r²SCAN run on tetragonal AgCu in P4mm, substitutional gold impurity at the silver site (site 2 of 5), substitution level 1/20 finished: D(E) averaged from about 0.4 eV below to about 0.4 eV above EF = 0.272 states/eV per atom
TASK run on 4H-Ag in P63/mmc (remark: doubtful) finished: D(E) averaged from about 0.4 eV below to about 0.4 eV above EF = 0.263 states/eV per atom
SOGGA run on Heusler Co2MnGa, substitutional magnesium impurity at the cobalt site, substitution level 1/16 finished: D(E) averaged from about 0.4 eV below to about 0.4 eV above EF = 0.741 states/eV per atom, spin polarization around the Fermi energy = 40.43 %, cell spin magnetic moment = 33.34 μB, largest on-site spin moment = 2.813 μB
TASK run on monoclinic Ru2GaB in C2/c finished: D(E) averaged from about 0.4 eV below to about 0.4 eV above EF = 0.379 states/eV per atom
mBEEF run on cubic ordered Hf0.5Zr0.5V2 in F-43m finished: D(E) averaged from about 0.4 eV below to about 0.4 eV above EF = 1.861 states/eV per atom
LDA+SOC run on cubic neptunium phosphide in Pm-3m finished: D(E) averaged from about 0.4 eV below to about 0.4 eV above EF = 2.370 states/eV per atom, largest on-site spin moment = 3.049 μB, maximum on-site orbital magnetic moment (absolute value) = 2.337 μB [experimental value: NpP (NaCl type, Fm-3m): ordered moment = 2.3 μB (for Np, larger of two moments in 3+3- structure)]
MS0 run on tetragonal MgZrGa2 in P4/mmm finished: D(E) averaged from about 0.4 eV below to about 0.4 eV above EF = 0.324 states/eV per atom
r²SCAN run on trigonal LaPdPb in P31m, substitutional indium impurity at the lead site, substitution level 1/9 finished: D(E) averaged from about 0.4 eV below to about 0.4 eV above EF = 0.408 states/eV per atom
r2SCAN+rVV10 run on orthorhombic TaPd2 in Immm finished: D(E) averaged from about 0.4 eV below to about 0.4 eV above EF = 0.552 states/eV per atom
GGA-PBEsol run on Ti2SbS in R3m, neutral Sb interstitial, 52-atom cell finished: D(E) averaged from about 0.4 eV below to about 0.4 eV above EF = 0.714 states/eV per atom
optB88-vdW run on Sn3Ge2Se10 in P-3m1, Pb substituting for Sn (site 2 of 2), 1 in 9 finished: D(E) averaged from about 0.4 eV below to about 0.4 eV above EF = 0.408 states/eV per atom
LDA run on orthorhombic YTiCu5Pd in Pmm2 finished: D(E) averaged from about 0.4 eV below to about 0.4 eV above EF = 0.604 states/eV per atom
GGA-PBEsol run on orthorhombic Zr2Ti3NbN6 in Pmm2, neutral zirconium vacancy (site 2 of 2), supercell size: 48 atoms finished: D(E) averaged from about 0.4 eV below to about 0.4 eV above EF = 0.399 states/eV per atom
HSE06 run on tetragonal TiNb2TaC4 in P4/mmm, substitutional zirconium impurity at the tantalum site, substitution level 1/4 finished: D(E) averaged from about 0.4 eV below to about 0.4 eV above EF = 0.290 states/eV per atom
r²SCAN run on trigonal V2W5C2N5 in P3m1, substitutional titanium impurity at the tungsten site (site 3 of 5), 6.67% Ti doping finished: D(E) averaged from about 0.4 eV below to about 0.4 eV above EF = 0.325 states/eV per atom
GGA-PBEsol run on Hf2Mo2C3Si in P3m1 finished: D(E) averaged from about 0.4 eV below to about 0.4 eV above EF = 0.429 states/eV per atom